Computed values

Q: What does G0W0 from r2SCAN + r2SCAN relaxation energies give for a rhodium-for-zirconium substitution in polar orthorhombic ZrO2 (remark: less sure for a partly filled d or f shell; an unsure finite-size correction; the host's gap may be too narrow; not converged with the cell's size; not checked against measurements)?
A: The transition level above valence band (-3/-5) is 4.85 eV.

Task: estimate the DD-r2SCAN result for tungsten in an interstitial position in cubic GaAs (total spin moment of 2 μB in the +2 charge state and 1 μB in the +1 charge state).
Answer: transition level above valence band (+2/+1) 0.46 eV and transition level below conduction band (+2/+1) 0.89 eV

Task: estimate the DD-r2SCAN result for a silicon antisite on the carbon site neighboring a boron-for-carbon substitution in 4H-SiC [P63mc, #186] (ground-state configuration in each charge state) (remark: not checked against measurements).
Answer: transition level above valence band (0/-1) 1.63 eV, pressure coefficient of the transition level's height above the valence band (0/-1) 10 meV/GPa and pressure coefficient of the transition level's depth below the conduction band (0/-1) -7 meV/GPa

Task: estimate the r²SCAN result for the oxygen vacancy neighboring a scandium-for-hafnium substitution in ordered Hf0.5Zr0.5O2 [Pc, #7] (2Hf+1Zr-coordinated O site (mean 2.11 Å), net spin polarization 0 μB in the +1 charge state and 1 μB in the 0 charge state) (remark: this method missed its lab check).
Answer: transition level above valence band (+1/0) 3.25 eV and transition level below conduction band (+1/0) 1.22 eV

Task: estimate the HSE06 result for Ge on Te's site in Bi3SbTe6 [R-3m] (an ordered alloy, on the 6c site with 3 Bi neighbours at a mean 3.07 Å) (remark: a charge may not be stable; spin-orbit coupling matters here, and is left out; this method missed its lab check).
Answer: transition level above valence band (+4/-2) 0.22 eV and transition level below conduction band (+4/-2) 0.50 eV

Task: estimate the G0W0 from r2SCAN + r2SCAN+rVV10 relaxation energies result for interstitial Pt in monoclinic As2Se3 [P21/c] (remark: a lower state may be missing; spin-orbit coupling matters here, and is left out; less sure for a partly filled d or f shell; not converged with the cell's size; not checked against measurements).
Answer: transition level above valence band (+2/0) 0.79 eV and transition level above valence band (0/-2) 1.79 eV

Q: What does DD-r2SCAN give for interstitial H in wurtzite BeO [P63mc] (net spin 0 μB at charge +1 and 1 μB at charge 0, in a metastable form at charge 0) (remark: one charge is never the lowest (negative U))?
A: The transition level above valence band (+1/0) is 8.09 eV and the transition level below conduction band (+1/0) is 3.62 eV.

Q: What does DD-r2SCAN give for hydrogen in an interstitial position neighboring a phosphorus-for-silicon substitution in α-quartz SiO2 (total magnetic moment 1 μB for q = +1 and 0 μB for q = 0, metastable configuration at q = +1) (remark: one charge is never the lowest (negative U))?
A: The transition level above valence band (+1/0) is 4.40 eV and the transition level below conduction band (+1/0) is 6.18 eV.

Q: What does DD-RSH-CAM give for a palladium-for-germanium substitution in ordered GeSe0.25S0.75 [P-1, #2] (ordered alloy, Wyckoff position 2i with 2 S and 1 Se neighbors at an average distance of 2.48 Å) (remark: less sure for a partly filled d or f shell)?
A: The transition level above valence band (0/-1) is 0.57 eV, the transition level below conduction band (0/-1) is 1.00 eV, the transition level above valence band (-1/-2) is 1.00 eV and the transition level below conduction band (-1/-2) is 0.57 eV.

Task: estimate the HISS result for a chromium-for-lanthanum substitution in hexagonal La2O3 (total spin moment of 2 μB in the +1 charge state and 3 μB in the 0 charge state) (remark: this method missed its lab check).
Answer: transition level above valence band (+1/0) 3.01 eV and transition level below conduction band (+1/0) 2.88 eV

Task: estimate the r²SCAN result for the arsenic vacancy in zinc-blende AlAs [F-43m, #216] (total spin moment of 0 μB in the +3 charge state and 1 μB in the +2 charge state) (remark: one charge is never the lowest (negative U); this method missed its lab check).
Answer: transition level above valence band (+3/+2) 0.13 eV and transition level below conduction band (+3/+2) 1.67 eV

Task: estimate the HSE06 result for the nitrogen vacancy neighboring a phosphorus-for-nitrogen substitution in wurtzite GaN [P63mc, #186] (total spin moment of 0 μB in the +3 charge state and 1 μB in the +2 charge state) (remark: one charge is never the lowest (negative U)).
Answer: transition level above valence band (+3/+2) 0.50 eV and transition level below conduction band (+3/+2) 2.72 eV

Q: What does G0W0 from r2SCAN + r2SCAN+rVV10 relaxation energies give for a copper-for-zinc substitution in ordered Mg0.5Zn0.5Se [P-4m2, #115] (ordered alloy) (remark: less sure for a partly filled d or f shell; the host's gap may be too narrow; not converged with the cell's size; not checked against measurements)?
A: The transition level above valence band (0/-1) is 1.56 eV.

Q: What does HSE06 give for a copper-for-titanium substitution in anatase TiO2 [I41/amd, #141] (total spin moment of 5 μB in the +2 charge state and 4 μB in the +1 charge state) (remark: the same atoms are lower as another defect; the host itself traps this carrier about as well)?
A: The transition level above valence band (+2/+1) is 0.71 eV and the transition level below conduction band (+2/+1) is 2.97 eV.

Task: estimate the r²SCAN result for the magnesium vacancy neighboring a titanium-for-magnesium substitution in MgO [Fm-3m, #225] (ground-state configuration in each charge state) (remark: not checked against measurements).
Answer: transition level above valence band (0/-1) 3.49 eV, pressure coefficient of the transition level's height above the valence band (0/-1) 13 meV/GPa and pressure coefficient of the transition level's depth below the conduction band (0/-1) 48 meV/GPa

Task: estimate the DD-RSH-CAM result for a selenium-for-oxygen substitution in rhombohedral YOF (remark: an unsure finite-size correction; the host's gap may be too wide).
Answer: transition level above valence band (+6/+2) 2.89 eV and transition level below conduction band (+6/+2) 5.63 eV

Task: estimate the HSE06 on r2SCAN geometries result for interstitially incorporated Zn in amorphous ZrSiO4 (mean of per-cell minimum-energy sites) (remark: not checked against measurements; a learned potential made the glass).
Answer: transition level above valence band (+2/0) 4.13 eV

Q: What does r²SCAN give for interstitially incorporated W in amorphous Si2N2O (mean of per-cell minimum-energy sites) (remark: not checked against measurements; a learned potential made the glass; the guest binds to a flaw of the glass in some cells; inside a band)?
A: The transition level above valence band (+3/+2) is -0.31 eV.

Q: What does r2SCAN+rVV10 with HSE06 band edges give for a boron-for-tellurium substitution in ZnTe [F-43m, #216] (remark: spin-orbit coupling matters here, and is left out; a charge may not be stable)?
A: The transition level above valence band (+1/0) is 0.04 eV and the transition level below conduction band (+1/0) is 2.28 eV.

Q: What does HSE06 + a hydrogenic model with r2SCAN's band mass give for an aluminum-for-magnesium substitution in ordered Mg0.25Zn0.75Se [P-43m, #215] (ordered alloy) (remark: the host's gap may be too narrow; this method missed its lab check)?
A: The transition level above valence band (+1/0) is 2.61 eV and the transition level below conduction band (+1/0) is 0.03 eV.

Q: What does r2SCAN+rVV10 give for C adatom on a freestanding 2H-MoS2 monolayer (remark: at one charge the adatom has sunk in, nearly as a split interstitial; the same atoms are lower as another defect; such values missed their lab check)?
A: The transition level above valence band (+1/0) is 0.58 eV, the transition level below conduction band (+1/0) is 1.19 eV and the transition level relative to the vacuum level (+1/0) is -5.58 eV.

Task: estimate the G0W0 from r2SCAN + r2SCAN+rVV10 relaxation energies result for ruthenium in an interstitial position in rock-salt PbS (remark: a lower state may be missing; spin-orbit coupling matters here, and is left out; less sure for a partly filled d or f shell; a charge may not be stable; not converged with the cell's size; not checked against measurements).
Answer: transition level above valence band (+3/+2) 0.32 eV

Q: What does r2SCAN with HSE06 band edges give for palladium in an interstitial position in zircon-type HfSiO4 (remark: a lower state may be missing; less sure for a partly filled d or f shell; the carriers may be the host's own; a charge may not be stable; the host's gap may be too narrow)?
A: The transition level above valence band (-2/-4) is 6.74 eV and the transition level below conduction band (-2/-4) is 0.50 eV.

Q: What does HISS give for the oxygen vacancy neighboring a strontium-for-hafnium substitution in m-HfO2 (O site with 3 Hf ligands, mean bond length 2.08 Å, net spin moment 0 μB when the charge is +2 and 1 μB when it is +1, metastable geometry at charge +1) (remark: one charge is never the lowest (negative U); this method missed its lab check)?
A: The transition level above valence band (+2/+1) is 4.47 eV and the transition level below conduction band (+2/+1) is 2.11 eV.

Task: estimate the r2SCAN+rVV10 result for Sb_Se defect in a free-standing 1T-SnSe2 monolayer (remark: depends on the cell's size; such values missed their lab check).
Answer: transition level above valence band (0/-1) 1.09 eV, transition level below conduction band (0/-1) 0.01 eV and transition level relative to the vacuum level (0/-1) -5.24 eV

Q: What does r2SCAN with HSE06 band edges give for fluorine in an interstitial position in zinc-blende ZnS [F-43m, #216] (remark: a lower state may be missing; the host's gap may be too narrow)?
A: The transition level above valence band (+1/-1) is 0.54 eV and the transition level below conduction band (+1/-1) is 2.84 eV.

Q: What does HSE06 give for Pt interstitial impurity inside a free-standing trigonal-prismatic (2H) MoTe2 monolayer (remark: the defect holds the carrier little better than the perfect sheet does; such values missed their lab check)?
A: The transition level above valence band (-1/-2) is 1.73 eV, the transition level below conduction band (-1/-2) is -0.17 eV and the transition level relative to the vacuum level (-1/-2) is -3.48 eV.

Q: What does HSE06 give for the oxygen vacancy neighboring a copper-for-zinc substitution in zincite (ZnO) (total spin moment of 0 μB in the +1 charge state and 1 μB in the 0 charge state) (remark: one charge is never the lowest (negative U))?
A: The transition level above valence band (+1/0) is 2.09 eV and the transition level below conduction band (+1/0) is 0.46 eV.

Q: What does DD-r2SCAN give for the gallium vacancy neighboring a tungsten-for-indium substitution in ZnGaInO4 [P2/m, #10] (cation-ordered structure, In site coordinated by 6 O, average distance 2.19 Å, total magnetic moment 0 μB for q = 0 and 1 μB for q = -1, metastable configuration for q = 0) (remark: the same atoms are lower as another defect)?
A: The transition level above valence band (0/-1) is 3.29 eV and the transition level below conduction band (0/-1) is 0.79 eV.

Q: What does G0W0 from r2SCAN + r2SCAN relaxation energies give for a gold-for-aluminum substitution in ordered In0.25Al0.75P [P-43m, #215] (ordered alloy) (remark: spin-orbit coupling matters here, and is left out; less sure for a partly filled d or f shell; a charge may not be stable; the host's gap may be too narrow; not converged with the cell's size; not checked against measurements)?
A: The transition level above valence band (+2/+1) is -0.01 eV.

Q: What does HSE06 give for gold in an interstitial position in cubic GaSb (remark: an unsure finite-size correction; a lower state may be missing; spin-orbit coupling matters here, and is left out; less sure for a partly filled d or f shell; this method missed its lab check)?
A: The transition level above valence band (+1/0) is 0.84 eV and the transition level below conduction band (+1/0) is 0.04 eV.

Q: What does HSE06 give for Ge on Y's site next to interstitial O in cubic Y2O3 [Ia-3] (in its lowest form at each charge) (remark: not checked against measurements)?
A: The transition level above valence band (+2/+1) is 0.67 eV, the pressure coefficient of the transition level's height above the valence band (+2/+1) is -16 meV/GPa and the pressure coefficient of the transition level's depth below the conduction band (+2/+1) is 45 meV/GPa.